Compound	Space group	Case	Functional	Remark	Result
rutile stannic oxide	-	S-for-O substitution (SO), net spin 1 μB at charge +1 and 0 μB at charge 0	r²SCAN + one-dimensional multiphonon theory with HSE06 coupling	one charge is never the lowest (negative U); other routes probably dominate; depends on where the coupling is taken; such values missed their lab check badly, and real capture can be far faster	electron-capture cross section of the +1 charge state at 300 K, direct multiphonon process 7.6e-20 cm²
rutile TiO2	P42/mnm	Mn on Ti's site, net spin 3 μB at charge 0 and 4 μB at charge -1	r²SCAN + one-dimensional multiphonon theory with HSE06 coupling	depends on the cell's size; the host also self-traps holes; other routes probably dominate; such values missed their lab check badly, and real capture can be far faster	hole capture cross-section σp at 300 K via direct multiphonon emission, defect charge q = -1 before capture 1.5e-20 cm²
4H-silicon carbide	-	pair made of a Be-for-Si substitution and a Mg-for-Si substitution (BeSi–MgSi), on the hexagonal site of Si and the hexagonal site of Si, net spin 2 μB at charge 0 and 1 μB at charge -1, in a metastable form at charge -1	DD-r²SCAN + one-dimensional multiphonon theory with HSE06 coupling	the spin is unsure; the carrier changes its orbital on the way; such values missed their lab check badly, and real capture can be far faster	hole capture cross-section σp at 300 K via direct multiphonon emission, defect charge q = -1 before capture 3.3e-15 cm²
cubic Sc2O3	Ia-3	Mg on Sc's site, on the Sc site with 6 O neighbours at a mean 2.12 Å, net spin 1 μB at charge 0 and 0 μB at charge -1, in a metastable form at charge -1	DD-r²SCAN + one-dimensional multiphonon theory with HSE06 coupling	the same atoms are lower as another defect; from an extrapolated curve; near or past the s-wave limit, so it only shows fast capture; such values missed their lab check badly, and real capture can be far faster	hole capture cross-section σp at 300 K via direct multiphonon emission, defect charge q = -1 before capture 2.5e-13 cm²